Y2PtSnO6 (space group R-3), in the La2PtSnO6 lattice; PBEsol; density of states N(E) averaged over approximately EF ± 0.2 eV: 0.642 states/eV per atom
TiW2NbC4 (space group Pmm2), at 15 GPa; PBE; density of states N(E) averaged over approximately EF ± 0.2 eV: 0.602 states/eV per atom